DFT results

According to r2SCAN+rVV10, the point defect Hf_{Cr} in C11b Cr2Al (substitution level 1/18) has a density of states within about 0.4 eV of the Fermi energy of 0.719 states/eV per atom.
According to GGA-PBEsol, YRh6Si4 [P-6m2, hexagonal] has a density of states within about 0.4 eV of the Fermi energy of 0.371 states/eV per atom.
According to mBEEF, Bi substituting for Sn in SnSb11 [P3m1] (1 in 4) has a density of states within about 0.4 eV of the Fermi energy of 0.242 states/eV per atom.
According to DFT-LDA, monoclinic V6C5 [C2/m] has a density of states within about 0.4 eV of the Fermi energy of 0.475 states/eV per atom.
According to r²SCAN, V3WCo4Ge4 [Pm, monoclinic] has a density of states within about 0.4 eV of the Fermi energy of 0.770 states/eV per atom and a formation energy referenced to the Pnma phases of VCoGe and WCoGe of -5.512 meV/atom.
At the r2SCAN+rVV10 level, the neutral point defect V_{Br} (site 1 of 4) in TcBr3 [Pmmn, orthorhombic] (32-atom supercell) shows a density of states within about 0.4 eV of the Fermi energy of 0.855 states/eV per atom.
At the MS0 level, the point defect Se_{S} in Ti2InS [R3m, rhombohedral] (substitution level 1/7) shows a density of states within about 0.4 eV of the Fermi energy of 0.720 states/eV per atom.
At the r²SCAN level, the neutral point defect H_{i} in CaLaN4 [C2, monoclinic] (24-atom supercell) shows a density of states within about 0.4 eV of the Fermi energy of 0.429 states/eV per atom.
According to r2SCAN+D3(BJ)-ATM, the neutral point defect V_{O} in Hf6O [P-31m, trigonal] (28-atom supercell) has a density of states within about 0.4 eV of the Fermi energy of 0.615 states/eV per atom.
At the HSE level, the neutral point defect V_{Ta} in a sheet of TaNbAgS4 (28-atom supercell) shows a density of states within about 0.4 eV of the Fermi energy of 0.358 states/eV per atom.
At the HSE level, MnCo3Ga2 [Cmmm, orthorhombic] (remark: doubtful: the cells may be in different spin or electronic states, so their differences needn't come from the stated change) shows a density of states within about 0.4 eV of the Fermi energy of 0.231 states/eV per atom and a spin polarization near the Fermi level of 3.90 %.
According to BLYP, the neutral point defect V_{Zr} (next to 5 N and 1 O) in Zr5N5O2 [C2/m, monoclinic] (36-atom supercell) (remark: doubtful: the average over energy may be far from the value at the Fermi level itself, and can even change the other way) has a density of states within about 0.4 eV of the Fermi energy of 0.093 states/eV per atom.
According to HSE, the neutral point defect V_{W} (next to 2 Mo and 6 Ta) in Ta5W6Mo [Immm, orthorhombic] (24-atom supercell) has a density of states within about 0.4 eV of the Fermi energy of 0.634 states/eV per atom.
At the GGA-PBEsol level, the point defect Os_{Fe} (next to 7 Fe, 3 Ni and 4 P) in Fe2NiP [P1, triclinic] (substitution level 1/16) (remark: doubtful: it relaxed to a cell whose proportions differ from the given one's by over 8%) shows a density of states within about 0.4 eV of the Fermi energy of 0.785 states/eV per atom, a spin polarization near the Fermi level of -21.59 %, a net spin magnetisation per cell of 27.49 μB and a largest local magnetic moment (spin contribution) of 2.220 μB.
According to mBEEF, Zr4NiSn [P4/mcc, tetragonal] has a density of states within about 0.4 eV of the Fermi energy of 1.164 states/eV per atom.
At the r²SCAN level, the neutral point defect v_{Se} (next to 2 Mo and 1 Pt) in a sheet of PtVMoSe6 (27-atom supercell) shows a density of states within about 0.4 eV of the Fermi energy of 0.420 states/eV per atom.